First-principles data

Sn5Si3 [P3m1] was studied in PW91, where its electronic density of states near the Fermi level (within about 0.2 eV) equals 0.133 states/eV per atom.
L21 AlFeCo2 was studied in PBE+rVV10L (remark: doubtful), where its electronic density of states near the Fermi level (within about 0.2 eV) equals 0.255 states/eV per atom and its spin polarisation near the Fermi level equals 69.45 %.
Within SCAN, VRbKF6 [F-43m] is found to have an electronic density of states near the Fermi level (within about 0.2 eV) of 0.843 states/eV per atom, a spin polarisation near the Fermi level of 100 % and a maximum spin magnetic moment on a single atom of 0.971 μ_B.
Within LDA, B2 ZrCu (-0.5% uniaxial strain along [110]) is found to have an electronic density of states near the Fermi level (within about 0.2 eV) of 1.276 states/eV per atom, an average electron speed at the Fermi level of 3.238 10⁵ m/s, an energy difference ΔE with respect to the unstrained lattice of 0.073 meV per atom and a stress along the uniaxial loading direction (positive for tension) of -0.400 GPa.
P2TeSe [R-3m] was studied in optB88-vdW, where its electronic density of states near the Fermi level (within about 0.2 eV) equals 0.517 states/eV per atom, its G_VRH equals 29.80 GPa, its E_Hill equals 78.12 GPa, its single-crystal elastic constant C11 equals 107.7 GPa, its single-crystal elastic constant C12 equals 43.33 GPa and its single-crystal elastic constant C13 equals 56.66 GPa.
VO2(R) (-1.2% biaxial strain in the (001) plane) was studied in revTPSS, where its electronic density of states near the Fermi level (within about 0.2 eV) equals 0.480 states/eV per atom, its spin polarisation near the Fermi level equals 99.93 % and its maximum spin magnetic moment on a single atom equals 1.065 μ_B.
FeB-type HfSi (-3% biaxial strain in the (001) plane) was studied in PBE, where its electronic density of states near the Fermi level (within about 0.2 eV) equals 0.250 states/eV per atom, its energy difference ΔE with respect to the unstrained lattice equals 33.45 meV per atom and its avg. in-plane stress (+ = tension) equals -10.96 GPa.
Within WC, Nb3W [R-3m] (on the lattice of WMo3) is found to have an electronic density of states near the Fermi level (within about 0.2 eV) of 0.965 states/eV per atom and an average electron speed at the Fermi level of 6.288 10⁵ m/s.
Within LDA, Ge [Ia-3] (at 4 GPa) is found to have an electronic density of states near the Fermi level (within about 0.2 eV) of 0.189 states/eV per atom.
Within PBEsol, WMo [Ama2] (+1.6% biaxial strain in the (010) plane) is found to have an electronic density of states near the Fermi level (within about 0.2 eV) of 0.432 states/eV per atom, an energy difference ΔE with respect to the unstrained lattice of 11.50 meV per atom and an avg. in-plane stress (+ = tension) of 7.328 GPa.
Hf3Zr2N5 [Immm] (+2% biaxial strain in the (100) plane, other dimensions held) was studied in r2SCAN, where its electronic density of states near the Fermi level (within about 0.2 eV) equals 0.307 states/eV per atom, its energy difference ΔE with respect to the unstrained lattice equals 17.69 meV per atom and its avg. in-plane stress (+ = tension) equals 11.96 GPa.
Within r2SCAN, CaAu2In [Fm-3m] (on the lattice of YAu2In) is found to have an electronic density of states near the Fermi level (within about 0.2 eV) of 0.348 states/eV per atom and an average electron speed at the Fermi level of 10.45 10⁵ m/s.
Within revPBE, Sr2RuHfO6 [P4/mmm] is found to have an electronic density of states near the Fermi level (within about 0.2 eV) of 0.485 states/eV per atom and a maximum spin magnetic moment on a single atom of 0.000 μ_B.
Within RPBE, CuVSSe [Pmm2] is found to have an electronic density of states near the Fermi level (within about 0.2 eV) of 0.359 states/eV per atom, an average electron speed at the Fermi level of 2.686 10⁵ m/s, a spin polarisation near the Fermi level of 99.98 % and a maximum spin magnetic moment on a single atom of 1.858 μ_B.
AlCdZr4C2 [P-6m2] (+1.5% biaxial strain in the (0001) plane, other dimensions held) was studied in PBE, where its electronic density of states near the Fermi level (within about 0.2 eV) equals 0.598 states/eV per atom, its energy difference ΔE with respect to the unstrained lattice equals 6.743 meV per atom and its avg. in-plane stress (+ = tension) equals 4.351 GPa.
Within PBEsol, In3Ga2Sb5 [R3m] (-3% biaxial strain in the (0001) plane) is found to have an electronic density of states near the Fermi level (within about 0.2 eV) of 0.041 states/eV per atom, an energy difference ΔE with respect to the unstrained lattice of 18.17 meV per atom and an avg. in-plane stress (+ = tension) of -3.104 GPa.
AlMn3 [I4/mmm] (+2% biaxial strain in the (001) plane) was studied in r2SCAN, where its electronic density of states near the Fermi level (within about 0.2 eV) equals 0.591 states/eV per atom, its average electron speed at the Fermi level equals 2.812 10⁵ m/s, its spin polarisation near the Fermi level equals -60.26 % and its maximum spin magnetic moment on a single atom equals 3.724 μ_B.
MoTaCN [P3m1] was studied in revTPSS, where its electronic density of states near the Fermi level (within about 0.2 eV) equals 0.265 states/eV per atom and its average electron speed at the Fermi level equals 3.650 10⁵ m/s.
Within SCAN, GeSSe [P-3m1] is found to have an electronic density of states near the Fermi level (within about 0.2 eV) of 0.157 states/eV per atom.
tetragonal Pt2Si was studied in PBEsol, where its electronic density of states near the Fermi level (within about 0.2 eV) equals 0.253 states/eV per atom and its average electron speed at the Fermi level equals 10.27 10⁵ m/s.
Within PBE, D022-Ga3Ti is found to have an electronic density of states near the Fermi level (within about 0.2 eV) of 0.375 states/eV per atom and an average electron speed at the Fermi level of 5.392 10⁵ m/s.
Within PBEsol, FeCoPtNi [Pmmm] is found to have an electronic density of states near the Fermi level (within about 0.2 eV) of 0.730 states/eV per atom, a spin polarisation near the Fermi level of -41.73 % and a maximum spin magnetic moment on a single atom of 2.833 μ_B.
InCuO2 [R3m] (on the lattice of CuGaO2) was studied in revPBE+U, where its electronic density of states near the Fermi level (within about 0.2 eV) equals 0.306 states/eV per atom and its average electron speed at the Fermi level equals 1.710 10⁵ m/s.
Within PBEsol, Nb3Hf2CN4 [Cm] (+1.5% shear strain between [001] and [010]) is found to have an electronic density of states near the Fermi level (within about 0.2 eV) of 0.361 states/eV per atom, an energy difference ΔE with respect to the unstrained lattice of 1.673 meV per atom and a shear stress of 3.216 GPa.
Within PBEsol, Zn2Co3Fe3C2 [P4mm] (+1% biaxial strain in the (001) plane) is found to have an electronic density of states near the Fermi level (within about 0.2 eV) of 0.758 states/eV per atom, a spin polarisation near the Fermi level of -69.61 %, a maximum spin magnetic moment on a single atom of 1.466 μ_B, an energy difference ΔE with respect to the unstrained lattice of 3.436 meV per atom and an avg. in-plane stress (+ = tension) of 5.134 GPa.
Within r2SCAN, BiRuO3 [Pm-3m] is found to have an electronic density of states near the Fermi level (within about 0.2 eV) of 0.579 states/eV per atom, a spin polarisation near the Fermi level of -74.51 % and a maximum spin magnetic moment on a single atom of 0.674 μ_B.
PdAuBi8 [C222] (-1% biaxial strain in the (100) plane) was studied in TPSS, where its electronic density of states near the Fermi level (within about 0.2 eV) equals 0.588 states/eV per atom.
Ti4TaC5 [I4/mmm] was studied in PBEsol, where its electronic density of states near the Fermi level (within about 0.2 eV) equals 0.228 states/eV per atom.
Within PBE, Pd2BaP2 [P4/mmm] is found to have an electronic density of states near the Fermi level (within about 0.2 eV) of 0.311 states/eV per atom.
Zn3As2 [Pn-3m] (on the lattice of Zn3P2) was studied in AM05, where its electronic density of states near the Fermi level (within about 0.2 eV) equals 0.138 states/eV per atom.
Sn3Ag [Cmmm] was studied in r2SCAN, where its electronic density of states near the Fermi level (within about 0.2 eV) equals 0.411 states/eV per atom and its average electron speed at the Fermi level equals 9.248 10⁵ m/s.
In4BN3As2 [R3m] was studied in PBE, where its electronic density of states near the Fermi level (within about 0.2 eV) equals 0.195 states/eV per atom.